Within rev-vdW-DF2, a Hg atom occupying an Al lattice site (Hg_Al) in tetragonal AlPdPt2 in P4/mbm, No. 127 (1 out of 8) (remark: doubtful: it includes the strain energy of another functional's geometry) is found to have a substitutional energy of 3.02 eV. Within HSE06, Sn substituting for Al (site 3 of 4) in GaAl2N2P in P1 (1 in 8) (remark: doubtful: it includes the strain energy of another functional's geometry) is found to have a substitutional energy of 3.53 eV.